First-principles data

According to rev-vdW-DF2, CH₃C/Ru(10-11) has a minimum bond length from adsorbed-species carbon to surface ruthenium of 2.12 Å, an adsorbate C–C bond length of 1.52 Å and an internal C-H bond length of the adsorbate of 1.10 Å.